According to PBEsol, Sn incorporated on the Ti sublattice (SnTi) (site 1 of 3) in Ti$_{3}$CrCN$_{3}$ in No. 160 (doped with 16.7% tin) has a unit cell dimension a of 3.021 Å, a lattice constant c of 29.21 Å, an average bond length at the dopant site (6 nearest neighbors) of 2.247 Å and a change in cell volume per atom of 4.435 %.
At the HSE06 level, a (100)-oriented surface of In$_{4}$AlPAs$_{4}$ in No. 119 (d$_{slab}$ = 6.3 Å) shows a specific surface energy of 0.7 J m⁻².
At the HISS level, a (010)-oriented surface of Bi$_{2}$Te$_{2}$Se in No. 11 (d$_{slab}$ = 8.7 Å) shows an ionization energy of 6.0 eV.
At the LDA level, D019 MoCo$_{3}$ shows a density of states within about 0.4 eV of the Fermi energy of 0.932 states/eV per atom, an electron spin polarization in an energy window around E$_{F}$ of -2.37 % and a max. atomic spin moment m$_{s}$ of 0.248 μB.
According to HSE06, a (100) thin film of RuRh$_{3}$ (≈8 Å thick, Ru → Co substitution at the outermost Ru sites) has a density of states within about 0.2 eV of the Fermi energy of 0.613 states/eV per atom, an electron spin polarization in an energy window around E$_{F}$ of -8.49 % and a max. atomic spin moment m$_{s}$ of 2.559 μB.
According to PBEsol, P incorporated on the O sublattice (PO) (next to 2 Al and 2 Mg) in calcium titanate-type magnesium aluminate (substituted fraction x = 1/40) has a calculated electronic gap between occupied and empty levels of 0.870 eV.
According to HISS, Ta7Ni6 in R-3m has a density of states within about 0.4 eV of the Fermi energy of 0.619 states/eV per atom.
According to r²SCAN+D3(BJ), Sb incorporated on the S sublattice (SbS) (site 2 of 2) in selenium monosulfide in No. 19 (substituted fraction x = 1/16) has a ΔE$_{sub}$ of 0.4 eV.
According to vdW-DF, Cr incorporated on the Ta sublattice (CrTa) in HfTaSe$_{2}$Te$_{2}$ in No. 8 (doped with 25% chromium) has a density of states within about 0.4 eV of the Fermi energy of 0.390 states/eV per atom, an electron spin polarization in an energy window around E$_{F}$ of 0.64 %, a net spin magnetization integrated over the cell of 2.762 μB and a max. atomic spin moment m$_{s}$ of 2.896 μB.
At the r2SCAN level, a neutral Hf vacancy (next to 5 Co, 7 Cr and 4 Hf) in HfCrCo in Amm2 (36-atom cell, from the pure elements) shows an E$_{f}$ of 3.6 eV.
At the LDA level, a (001)-oriented surface of MgAgF$_{4}$ in No. 14 (d$_{slab}$ = 10.8 Å) shows a density of states within about 0.2 eV of the Fermi energy of 0.663 states/eV per atom.
According to PBEsol, a (101)-oriented surface of YFeB in No. 129 (d$_{slab}$ = 12.7 Å) has a workfunction of 4.2 eV.
According to SOGGA, Mg incorporated on the Zn sublattice (MgZn) in RhPt$_{3}$Zn$_{4}$ in No. 123 (substituted fraction x = 1/16) has a ΔE$_{sub}$ of -0.4 eV.
According to r2SCAN, a freestanding sheet of CuC$_{3}$NH$_{4}$I has an ionization energy of 4.5 eV.
At the HISS level, U$_{2}$Fe$_{2}$Sn in No. 127 shows a density of states within about 0.2 eV of the Fermi energy of 0.303 states/eV per atom.
At the optB88-vdW level, Mo2GaC MAX phase in P63/mmc shows a density of states within about 0.4 eV of the Fermi energy of 0.603 states/eV per atom.
At the HSE06 level, a (010)-oriented surface of K$_{3}$LaF$_{6}$ in No. 12 (d$_{slab}$ = 10.0 Å) shows a conduction band minimum below the vacuum level of 1.7 eV.
According to PBEsol, the (010) surface of Sr3As2 in Immm (11.9 Å film) has an ionization energy of 3.0 eV.
At the HSE12s level, a (010)-oriented surface of Sc$_{3}$CoAg$_{2}$ in No. 65 (d$_{slab}$ = 13.7 Å) (remark: doubtful: it includes the strain energy of another functional's geometry) shows a specific surface energy of 1.5 J m⁻².
According to LDA, a freestanding sheet of GeSbTe$_{3}$ in No. 11 (N = 2 layers) has a workfunction of 5.1 eV.
At the vdW-DF level, Sr$_{2}$PtCd$_{3}$Al$_{4}$ in No. 115 shows a calculated energy gap of 0.0 eV.
According to LDA, a (001)-oriented surface of CsZnBr$_{3}$ in No. 12 (d$_{slab}$ = 5.8 Å) has a conduction band minimum below the vacuum level of 1.9 eV.
According to PBEsol, Lu incorporated on the Y sublattice (LuY) in yttrium tetraboride in No. 127 (substituted fraction x = 1/8) has a density of states within about 0.4 eV of the Fermi energy of 0.115 states/eV per atom.
According to HSE06, ScZrRu2 in Fm-3m (remark: doubtful: the average over energy may be far from the value at the Fermi level itself, and can even change the other way) has a density of states within about 0.4 eV of the Fermi energy of 0.352 states/eV per atom.
At the r²SCAN+D3(BJ) level, neutral antisite In on the Te sublattice (InTe) (site 2 of 2) in In$_{8}$Te$_{2}$Se$_{3}$S$_{3}$ in No. 6 (32-site supercell) shows a mean outward NN displacement Δr around the defect of 0.115 Å and a largest host-atom relaxation distance of 1.547 Å.
According to r²SCAN+SOC, the (11-20) surface of NbPtCu in P-6m2 (10.8 Å film) (remark: doubtful: it includes the strain energy of another functional's geometry) has a specific surface energy of 2.4 J m⁻².
At the evGW0@r²SCAN level, Pb$_{4}$SeTe$_{3}$ in No. 6 shows a calculated largest energy gap near the Fermi level of 0.538 eV and a calculated electronic gap between occupied and empty levels of 0.538 eV.
At the PBEsol level, La$_{6}$PAs$_{5}$ in No. 12 shows a mean atomic volume of 28 Å³ per atom.
At the LDA level, Bi incorporated on the Ge sublattice (BiGe) in thortveitite-type scandium pyrogermanate in No. 12 (substituted fraction x = 1/6) shows a net spin magnetization integrated over the cell of 1 μB and a max. atomic spin moment m$_{s}$ of 0.236 μB.
At the PBEsol level, TaCo$_{8}$ in No. 139 shows a lowest zone-center optical phonon frequency (negative if imaginary) of 129.6 1/cm.
At the HSE06 level, Ga substituting for Pt in PtCu3 in Pm-3m (1 in 8) (remark: doubtful: it includes the strain energy of another functional's geometry) shows a ΔE$_{sub}$ of -0.2 eV.
At the r²SCAN+D3(BJ) level, a freestanding sheet of SbAt$_{3}$ in No. 148 (layer number N = 1) shows an ionization energy of 5.9 eV.